beta-gallium oxide, Ge-Ti pair (Ge<sub>Ga</sub>–Ti<sub>Ga</sub>), charge +1, spin 1/2, on the Ga site with 4 O at a mean 1.84 Å and the Ga site with 6 O at a mean 2.00 Å, about C1 symmetry, nucleus: Ga with 6 O at 1.93 to 2.04 Å, 3.11 Å from the atom with the most spin
functional: DD-PBE0 on HSE06 geometries
quadrupole coupling eQVzz/h of ⁶⁹Ga: 14.7 MHz
net spin on the atom (in its Voronoi cell): 0.004 electrons

amorphous In-Ga-O with In:Ga = 1:5, Ga atom (bonded to 5 O; 3.53 Å from the defect) at an O vacancy (charge 0; the missing O was bonded to 1 In and 2 Ga; nearest metals In at 1.8 Å, Ga at 1.8 Å, Ga at 3.0 Å, Ga at 3.1 Å and Ga at 3.5 Å)
functional: DFT-r2SCAN
remark: not checked against measurements; a learned potential made the glass; with the core hole its sign may differ
initial-state Ga 1s binding-energy shift (relative to its element's mean in the defect-free film): -0.13 eV
initial-state Ga 1s binding-energy shift (relative to the same atom without the defect): -0.03 eV

silicon (Si) in Fd-3m, Ag_Si at a Lomer edge dislocation, Burgers vector 1/2⟨110⟩, line along ⟨110⟩, glide plane (001), core structure: 5/7 ring, one defect per 15.4 Å of line
functional: DFT-r2SCAN
remark: the crystal between the cell's cores is strongly sheared
distance from Ag to its nearest atom (in the bulk, charge 0): 2.46 Å
Löwdin charge of Ag (in the bulk, charge 0): 0.69 e
Hirshfeld moment of Ag (in the bulk, charge 0): 0.48 μB
relaxation volume (in the bulk, charge 0): 4.9 Å³

non-crystalline In<sub>2</sub>O<sub>3</sub>, In atom (bonded to 5 O; 3.75 Å from the defect) at interstitial H (charge +1; as a hydroxyl; nearest metals In at 2.6 Å, In at 2.7 Å, In at 2.7 Å, In at 2.9 Å and In at 2.9 Å)
functional: LAK on r2SCAN geometries
remark: such values missed their lab check, which had only other elements; a learned potential made the glass
quadrupole coupling C_Q of ¹¹⁵In: -235 MHz

4H-SiC in P63mc, C on Si's site next to Mg on Si's site, in its lowest form at each charge
functional: DFT-HSE06
remark: not checked against measurements
lowest principal value of the elastic dipole (positive if it expands the crystal) (charge -2, Fermi level at the valence band top): -6.9 eV
middle principal value of the elastic dipole (positive if it expands the crystal) (charge -2, Fermi level at the valence band top): -2.3 eV
highest principal value of the elastic dipole (positive if it expands the crystal) (charge -2, Fermi level at the valence band top): 0.1 eV

amorphous In-Ga-Zn oxide (In:Ga:Zn = 5:1:3), In atom (bonded to 5 O; 3.99 Å from the defect) at an O vacancy holding one H (charge -1; as H on metal; the missing O was bonded to 4 In; nearest metals In at 1.8 Å, In at 1.9 Å, In at 2.1 Å, In at 2.8 Å and Ga at 3.7 Å)
functional: DFT-r2SCAN
remark: such values missed their lab check, which had only other elements; a learned potential made the glass; it may ionize in a larger cell; metals trap two of the electrons, and in HSE06 such forms are almost never as stable as charge +1
quadrupole coupling C_Q of ¹¹⁵In: 271 MHz
field-gradient asymmetry η: 0.11

hafnium oxide (HfO<sub>2</sub>) in Pca2<sub>1</sub>, Ti-H pair (Ti<sub>Hf</sub>–H<sub>i</sub>), charge -2, spin 1/2, about C1 symmetry, nucleus: H with 3 Hf at 1.95 to 2.54 Å and 2 O at 2.12 to 2.14 Å, part of the defect, 2.62 Å from the atom with the most spin
functional: DFT-HSE06
remark: the electron may be partly the host's own
principal ¹H hyperfine value (smallest in size): -5.73 MHz
principal ¹H hyperfine value (middle in size): -6.16 MHz
principal ¹H hyperfine value (largest in size): 8.61 MHz

SiHCl<sub>2</sub> adsorbed on Ni/Si-terminated NiSi(111) precovered with 1.9 (EtCp) per nm², 1.54 nm² cell
functional: RPBE//rev-vdW-DF2
remark: the same calculation in rev-vdW-DF2 missed its lab check on clean surfaces
formation energy (against HCl(g), SiH4(g) and H2(g)): -1.86 eV

HfZrO4 in Pc, La on Hf's site next to Y on Hf's site, polar orthorhombic phase, Hf and Zr in alternate (001) planes, charge -1, spin 1/2, about C1 symmetry, nucleus: Zr with 7 O at 2.03 to 2.28 Å, 2.07 Å from the atom with the most spin
functional: DD-PBE0 on HSE06 geometries
remark: this charge is never the stable one; the isotropic part is numerically unsure by about 3 MHz; the isotropic part lacks core polarization
isotropic ⁹¹Zr hyperfine coupling a: 14.0 MHz

carbon adatom on oxygen-precovered rhodium (211) (16.9 × 10¹⁴ O atoms/cm²), 1.07 nm² cell
functional: rev-vdW-DF2
remark: the surface itself rearranges; the layer has a lower arrangement that the search missed; may include a further rebuilding of the surface; the layer is metastable
net Bader charge on the adsorbate: -0.42 e
work function change on adsorption: 0.13 eV
highest harmonic wavenumber of the adsorbate: 745 cm-1

adsorbate-free Ni(111), Ti atom (in C6H18N3Ti; bonded to 3 N, and to 2 Ni of the surface) of the adsorbed product of the step Ti(NMe2)4 → Ti(NMe2)3* + NMe2*, coverage 1.20 per nm²
functional: r2SCAN+rVV10
remark: the product may have lower forms
shortest bond length Ti-N: 1.91 Å
longest bond length Ti-N: 2.03 Å
shortest bond length Ti-Ni (to the surface): 2.41 Å
longest bond length Ti-Ni (to the surface): 3.04 Å
height above the adsorbate-free surface's top heavy atom: 2.3 Å

CH<sub>3</sub>CH(CH<sub>3</sub>)OH* → CH<sub>3</sub>CH(CH<sub>2</sub>)OH* + H* on Ru(0001) precovered with 5.9 Cl/nm², 1.02 nm² cell
functional: harmonic transition-state theory on RPBE//rev-vdW-DF2
remark: may be too fast, as any rise to the separated fragments isn't counted
log10 of the forward rate constant in s⁻¹ (200 °C): 2.1
log10 of the forward rate constant in s⁻¹ (300 °C): 3.8
log10 of the forward rate constant in s⁻¹ (400 °C): 5.0

low-density a-InGaZnO<sub>4</sub> model with ρ = 4.75 g·cm⁻³, O atom (neighbours Ga at 1.80 Å (which has 4 O), Ga at 1.86 Å (4 O), Ga at 2.27 Å (4 O); 2.59 Å from the defect) at an O vacancy (charge 0; the missing O was bonded to 2 In and 1 Ga; nearest metals Ga at 1.4 Å, In at 2.0 Å, In at 2.0 Å, Ga at 3.1 Å and Zn at 3.1 Å), 1 eV broadening, energy scale calibrated to ZnO's measured peak
functional: r2SCAN with a full core hole
remark: such values missed their lab check; a learned potential made the glass
onset of the O K-edge absorption (where the cross-section reaches 0.25 Mb): 531.54 eV
centroid of the O K-edge absorption (over 528 to 548 eV): 538.22 eV
peak energy of the O K-edge absorption (1st of 2 peaks): 534.3 eV
peak energy of the O K-edge absorption (2nd of 2 peaks): 537.5 eV

a Si dangling bond (backed by two Si and one Ge) near the interface of SiO2 on Si0.5Ge0.5(001) strained to Si, 0.8 Å into the Si0.5Ge0.5 from interface 2, total charge +1, reaction: Si-H + H on an anion → bare Si + H2
functional: DFT-r2SCAN
remark: one path at one site in one model; the reactants have a lower arrangement; only H's modes are counted; the same calculation in HSE06 missed its lab check
zero-point correction to the forward barrier (with hydrogen): -0.116 eV
zero-point correction to the forward barrier (with deuterium): -0.082 eV
zero-point correction to the reverse barrier (with hydrogen): 0.013 eV
zero-point correction to the reverse barrier (with deuterium): 0.009 eV
zero-point correction to the reaction energy (with hydrogen): -0.130 eV
zero-point correction to the reaction energy (with deuterium): -0.092 eV

amorphous Ga-Zn oxide (Ga:Zn = 1:2), O atom (bonded to 1 Ga and 2 Zn; to 2 Ga and 1 Zn without the defect; 3.77 Å from the defect) at interstitial H (charge -1; as a hydroxyl; nearest metals Zn at 2.2 Å, Zn at 2.4 Å, Zn at 2.5 Å, Zn at 2.6 Å and Zn at 2.7 Å)
functional: HSE06 on r2SCAN geometries
remark: such values missed their lab check; a learned potential made the glass; metals trap two of the electrons, and in HSE06 such forms are almost never as stable as charge +1; includes a lasting rearrangement of the glass; the sign means little, as η is near 1
quadrupole coupling C_Q of ¹⁷O: -4.85 MHz

Al3 N4 Y1 in Cm, Pb substitutional on Al (Pb<sub>Al</sub>), an ordered alloy, on the 2a site with 4 N neighbours at a mean 1.96 Å
functional: DFT-HSE06
remark: spin-orbit coupling matters here, and is left out; the host's gap may be too narrow; this method missed its lab check
transition level above valence band (+1/-1): 2.02 eV
transition level below conduction band (+1/-1): 1.71 eV